Computed values

When PbReF₆ (R-3) is calculated with r2SCAN+rVV10, the largest local magnetic moment (spin contribution) is 1.767 Bohr magnetons.
We ran GGA-PBEsol on a Cd substitutional on Sn (next to 2 Ag, 1 Au and 3 Pd) in Pd₃Au₂AgSn₆ (C2/m) (on 1 of 18 sublattice sites) and found that its density of states N(E) averaged over approximately EF ± 0.4 eV is 0.372 states/eV per atom.
When Cs₂KMoBrCl₅ (I4mm) is calculated with GGA-PBEsol, the V/N is 31.5 Å^3/atom.
When a neutral Ti vacancy (site 2 of 5) in Ti5Cu3Al2 (P3m1) (40-atom cell) is calculated with HSE12s, the density of states N(E) averaged over approximately EF ± 0.4 eV is 0.545 states/eV per atom.
We ran PBEsol+DMFT on the PdTe₅(100) surface (P2/m) (film thickness 5.1 Å) and found that its long-time d-shell moment in the paramagnet (maximum over sites) is 0.000 Bohr magnetons and its largest equal-time local magnetic moment of any d shell is 0.855 Bohr magnetons.
When MgPdAu₆ (Fmmm) is calculated with r²SCAN, the computed energy gap is 0.00 eV.
We ran TM on the FeIr₂Rh(100) surface (I4/mmm) (film thickness 3.8 Å) and found that its density of states N(E) averaged over approximately EF ± 0.2 eV is 1.375 states/eV per atom, its spin polarisation of the electronic states near the Fermi level is -11.81 % and its largest local magnetic moment (spin contribution) is 3.029 Bohr magnetons.
When LiHg₂GaTe₄ (I-42m) is calculated with PBEsol+D3(BJ), the V/N is 31.0 Å^3/atom.
We ran r²SCAN on the CoPt₃Cu₃(11-20) surface (R3m) (film thickness 4.0 Å) and found that its net spin moment is 0.51 μB/atom.
When NbSn₂S₃Se₃ (P3m1) is calculated with HSE06+D3(BJ), the density of states N(E) averaged over approximately EF ± 0.4 eV is 0.169 states/eV per atom.
We ran r²SCAN on Na₂Ga₂SSe₃ (C2) and found that its computed largest energy gap near the Fermi level is 2.591 eV and its computed energy separation between the highest filled and lowest empty states is 2.591 eV.
When the (10-10) surface of ZrPdAg (P63/mmc) (12.3 Å film) is calculated with r2SCAN+SOC, the density of states N(E) averaged over approximately EF ± 0.2 eV is 0.732 states/eV per atom.
When CaRuB (P4/nmm) is calculated with r²SCAN, the density of states N(E) averaged over approximately EF ± 0.4 eV is 0.549 states/eV per atom.
We ran WC on CaSnSeS (I-4m2) and found that its V/N is 24.6 Å^3/atom.
When a Pb substitutional on Si (next to 4 Si) in SiSn (I-4) (on 1 of 15 sublattice sites) is calculated with GGA-PBEsol, the substitution energy E_sub is 0.87 eV.
We ran SCAN+rVV10 on the Y₂IrSi₂(100) surface (P4/mbm) (film thickness 12.9 Å) and found that its electron work function is 3.42 eV.
When V₄Co₄SiGe₃ (P-43m) is calculated with SevenNet-l3i5 (machine-learned potential), the Hill-averaged shear modulus GH is 29.56 GPa, the polycrystalline Young's modulus (Hill) is 84.10 GPa, the highest zone-center phonon frequency of the computed cell is 334.0 cm⁻¹, the E_mix (ref. VCoSi and VCoGe, both F-43m) is 2.237 meV per atom, the Hill-averaged Poisson ratio is 0.423 and the speed of sound (longitudinal, polycrystalline) is 5.702 km/s.
When Al2ScCd (I4/mmm) is calculated with PET-OMAD-S (machine-learned potential), the E_f is -0.34 eV per atom.
When the MgHg₄SeTe₄(100) surface (Imm2) (film thickness 6.8 Å) is calculated with HSE, the ionization potential (IP) is 5.31 eV.
We ran r²SCAN on a neutral Te vacancy in Ba₂AgCuTe₂F₂ (P-4m2) (32-site supercell) and found that its computed largest energy gap near the Fermi level is 1.467 eV and its computed energy separation between the highest filled and lowest empty states is 1.467 eV.
We ran HSEsol on a (010) thin film of thallium fluoride (thickness ≈ 9 Å, In substituted for the outermost Tl) and found that its computed energy gap is 2.90 eV.
When InAl₂N₃ (R3) is calculated with r²SCAN, the unit-cell parameter a is 5.622 Å and the unit-cell parameter c is 15.80 Å.
When the LaZnPS(11-20) surface (R-3m) (film thickness 8.6 Å) is calculated with HSE, the nearest-neighbor distance averaged over all atoms is 2.545 Å, the geometric slab thickness excluding atomic radii is 7.488 Å and the shortest interatomic distance is 2.367 Å.
When the TiAl₂(10-10) surface (P6₃/mmc) (film thickness 8.8 Å) is calculated with r2SCAN+rVV10, the computed energy gap is 0.00 eV.